Simulation summary

Crystal	Space group	Case	Method	Remark	Result
wurtzite aluminum nitride	P6$_3$mc, hexagonal	N vacancy, q = +3, n$_{def}$ = 1 × 10²⁰ cm⁻³, no scattering by free carriers	r2SCAN + T-matrix and Boltzmann transport	this method missed its lab check on dopants that give free carriers; the defect's scattering is probably a little low; a lower structure may have been missed; this charge state may not be the stable one	lattice thermal conductivity at 300 K (perpendicular to c) 143 W/(m K); lattice thermal conductivity at 300 K (along c) 136 W/(m K)
beta-gallium(III) oxide	-	O vacancy, O site with CN = 3 (two neighbors are tetrahedral Ga), charge state +2, carrier scattering omitted, direction-averaged	HSE06 (partly with r2SCAN force constants) + T-matrix and Boltzmann transport	the same calculation in r2SCAN missed its lab check on dopants that give free carriers; the defect's scattering is probably a little low; a lower structure may have been missed; this charge state may not be the stable one	lattice thermal conductivity at 300 K (1e17 defects/cm³) 16.2 W/(m K); lattice thermal conductivity at 300 K (1e18 defects/cm³) 16.2 W/(m K); lattice thermal conductivity at 300 K (1e19 defects/cm³) 15.6 W/(m K); lattice thermal conductivity at 300 K (1e20 defects/cm³) 12.2 W/(m K); lattice thermal conductivity at 300 K (1e21 defects/cm³) 6.49 W/(m K)
BN (boron nitride)	F-43m, cubic	Mg at the B position (MgB), q = -1, n$_{def}$ = 1 × 10²⁰ cm⁻³, no scattering by free carriers	PBEsol (partly with r2SCAN force constants) + T-matrix and Boltzmann transport	the same calculation in r2SCAN missed its lab check on dopants that give free carriers	lattice thermal conductivity at 300 K (with only the defect's mass change) 614 W/(m K)
cubic diamond (carbon)	-	substitutional Br atom (BrC), charge state +1, free-carrier scattering neglected	r2SCAN + T-matrix and Boltzmann transport	this method missed its lab check on dopants that give free carriers	lattice thermal conductivity at 300 K (1e17 defects/cm³) 2310 W/(m K); lattice thermal conductivity at 300 K (1e18 defects/cm³) 2090 W/(m K); lattice thermal conductivity at 300 K (1e19 defects/cm³) 1300 W/(m K); lattice thermal conductivity at 300 K (1e20 defects/cm³) 412 W/(m K)
zinc blende aluminum antimonide	-	Sn at the Al position (SnAl), q = +1, n$_{def}$ = 1 × 10²⁰ cm⁻³, no scattering by free carriers	HSE06 (partly with r2SCAN force constants) + T-matrix and Boltzmann transport	the same calculation in r2SCAN missed its lab check on dopants that give free carriers	lattice thermal conductivity at 300 K (with only the defect's mass change) 36.9 W/(m K)
4H-SiC	P63mc	N on C's site, 4H polytype, hexagonal (h) C site, charge +1, no free-carrier scattering, 1e20 defects/cm³, averaged over directions	r2SCAN + T-matrix and Boltzmann transport	this method missed its lab check on dopants that give free carriers; the defect's scattering is probably a little low	lattice thermal conductivity at 300 K (with only the defect's force-constant change) 413 W/(m K)
beta-silicon nitride	-	O at the N position (ON), N site at Wyckoff 2c (3-fold axis), q = +1, without phonon–carrier scattering, defect density 1e20 cm⁻³	r2SCAN + T-matrix and Boltzmann transport	this method missed its lab check on dopants that give free carriers; the defect's scattering is probably a little low; this method makes the pure crystal's conductivity far too high	lattice thermal conductivity at 300 K (perpendicular to c) 130 W/(m K); lattice thermal conductivity at 300 K (along c) 301 W/(m K)
zinc blende gallium(III) arsenide	-	P interstitial ($\mathrm{P_{i}}$), charge state +1, free-carrier scattering neglected	PBEsol (partly with r2SCAN force constants) + T-matrix and Boltzmann transport	the same calculation in r2SCAN missed its lab check on dopants that give free carriers; the defect's scattering is probably a little low; from a small supercell, whose images affect the defect strongly	lattice thermal conductivity at 300 K (1e17 defects/cm³) 35.8 W/(m K); lattice thermal conductivity at 300 K (1e18 defects/cm³) 34.4 W/(m K); lattice thermal conductivity at 300 K (1e19 defects/cm³) 27.3 W/(m K); lattice thermal conductivity at 300 K (1e20 defects/cm³) 13.9 W/(m K); lattice thermal conductivity at 300 K (1e21 defects/cm³) 4.90 W/(m K)
cubic BAs	F-43m	interstitial Li, charge +1, no free-carrier scattering	r2SCAN + T-matrix and Boltzmann transport	this method missed its lab check on dopants that give free carriers	lattice thermal conductivity at 300 K (1e17 defects/cm³) 1440 W/(m K); lattice thermal conductivity at 300 K (1e18 defects/cm³) 1360 W/(m K); lattice thermal conductivity at 300 K (1e19 defects/cm³) 907 W/(m K); lattice thermal conductivity at 300 K (1e20 defects/cm³) 326 W/(m K); lattice thermal conductivity at 300 K (1e21 defects/cm³) 119 W/(m K)
wurtzite GaN	P63mc	interstitial Al, charge +3, no free-carrier scattering, averaged over directions	HSE06 (partly with r2SCAN force constants) + T-matrix and Boltzmann transport	the same calculation in r2SCAN missed its lab check on dopants that give free carriers; the defect's scattering is probably a little low	lattice thermal conductivity at 300 K (1e17 defects/cm³) 237 W/(m K); lattice thermal conductivity at 300 K (1e18 defects/cm³) 228 W/(m K); lattice thermal conductivity at 300 K (1e19 defects/cm³) 173 W/(m K); lattice thermal conductivity at 300 K (1e20 defects/cm³) 78.1 W/(m K)
rock salt magnesia	-	Be at the Mg position (BeMg), neutral, Be relaxed off-center	PBEsol (partly with r2SCAN force constants) + T-matrix and Boltzmann transport	the same calculation in r2SCAN missed its lab check	lattice thermal conductivity at 300 K (1e17 defects/cm³) 54.2 W/(m K); lattice thermal conductivity at 300 K (1e18 defects/cm³) 54.1 W/(m K); lattice thermal conductivity at 300 K (1e19 defects/cm³) 52.6 W/(m K); lattice thermal conductivity at 300 K (1e20 defects/cm³) 43.3 W/(m K); lattice thermal conductivity at 300 K (1e21 defects/cm³) 23.8 W/(m K)
zinc blende indium(III) arsenide	-	Sb at the As position (SbAs), electrically neutral	PBEsol (partly with r2SCAN force constants) + T-matrix and Boltzmann transport	the same calculation in r2SCAN missed its lab check; the host's gap nearly or wholly closes in this functional	lattice thermal conductivity at 300 K (1e17 defects/cm³) 20.8 W/(m K); lattice thermal conductivity at 300 K (1e18 defects/cm³) 20.7 W/(m K); lattice thermal conductivity at 300 K (1e19 defects/cm³) 20.1 W/(m K); lattice thermal conductivity at 300 K (1e20 defects/cm³) 16.9 W/(m K); lattice thermal conductivity at 300 K (1e21 defects/cm³) 10.4 W/(m K)
c-silicon	-	substitutional O atom (OSi), off-site O (O_i-vacancy-like), q = -1, total spin moment 1 μ$_B$, carrier scattering not included	r2SCAN + T-matrix and Boltzmann transport	this method missed its lab check on dopants that give free carriers; leaves out scattering by the defect's spin or reorientation; rough, as it's largely extrapolated to long waves	lattice thermal conductivity at 300 K (1e21 defects/cm³) 21.9 W/(m K)
ZnInGaO$_4$ (indium gallium zinc oxide)	R3m, rhombohedral	Y at the In position (YIn), ordered model, charge q = 0, n$_{def}$ = 1×10²⁰ cm⁻³	HSE06 (partly with r2SCAN force constants) + T-matrix and Boltzmann transport	the same calculation in r2SCAN missed its lab check; the real, disordered material conducts heat much less well	lattice thermal conductivity at 300 K (perpendicular to c) 27.5 W/(m K); lattice thermal conductivity at 300 K (along c) 19.3 W/(m K)
alpha-Al2O3	R-3c	P on Al's site, charge -2, P relaxed off the site, no free-carrier scattering, 1e20 defects/cm³, averaged over directions	HSE06 (partly with r2SCAN force constants) + T-matrix and Boltzmann transport	the same calculation in r2SCAN missed its lab check on dopants that give free carriers; the defect's scattering is probably a little low	lattice thermal conductivity at 300 K (with only the defect's force-constant change) 25.2 W/(m K)
zinc blende aluminium phosphide	-	F at the P position (FP), q = +2, F relaxed off-site, no electron–phonon scattering, defect density 1e20 cm⁻³	HSE06 (partly with r2SCAN force constants) + T-matrix and Boltzmann transport	the same calculation in r2SCAN missed its lab check on dopants that give free carriers; the defect's scattering is probably a little low	lattice thermal conductivity at 300 K (with only the defect's force-constant change) 40.0 W/(m K)